Calculated properties

Crystal & Space group & Method & Remark & Formation energy [eV per atom] \\
\hline
CsCuO & Cmcm & HSE06 & - & -1.01 \\
HfSnO$_4$ & I4$_1$/amd, #141 & PBEsol & - & -2.46 \\
CaMgIn & I4/mmm & r2SCAN+SOC & - & -0.37 \\
MoRuNiAl & F-43m, #216 & PBEsol & - & -0.20 \\
Mo4S7Te & R3m & vdW-DF3-opt1 & - & -0.78 \\
Ca2LaNbO6 & I4/m & HSE06 & - & -2.99 \\
BeAg2PbTe3Se & P1 & r2SCAN & - & -0.24 \\
YZrPd2 & Amm2 & HSE06 & - & -0.88 \\
Cu$_{2}$WNbTa$_{2}$ & Cmmm & r2SCAN+SOC & - & 0.10 \\
BrCs$_4$IO & I4mm, no. 107 & r2SCAN & - & -1.64 \\
Na$_4$BaP$_2$ & R-3m, #166 & r2SCAN & - & -0.67 \\
Hf2TiSe4Te2 & C2/m & HSE06+D3(BJ) & - & -1.24 \\
Al2In2AsBi3 & Pmm2 & r2SCAN+D3(BJ) & doubtful: it includes the strain energy of another functional's geometry & -0.10 \\
K$_3$AgBr$_3$I & Cm, #8 & r2SCAN & - & -1.60 \\
MgSc2ZrO6 & R3 & SevenNet-0 (machine-learned potential) & - & -3.32 \\
WNi$_2$ & Immm, #71 & r2SCAN & - & -0.04 \\
Mg$_2$LiInSe$_4$ & Cm, #8 & r2SCAN & - & -1.24 \\
Ni2AuAg & Fm-3m & BEEF-vdW & - & 0.19 \\
CsRbThBaS$_4$ & P2/m, #10 & PBEsol & - & -1.82 \\
Ca$_4$NPTe & Cmcm, #63 & r2SCAN & - & -1.43 \\
Mo$_3$Ir & Pm-3n, #223 & r2SCAN & - & -0.10 \\
Cd$_4$As$_3$P$_5$ & P2, #3 & PET-OMAD-S (machine-learned potential) & - & -0.07 \\
Ta$_4$AlSi & I422, #97 & PET-MAD-S 1.6 (machine-learned potential) & - & -0.44 \\
ZrRh3B & Pm-3m & optB88-vdW & - & -0.72 \\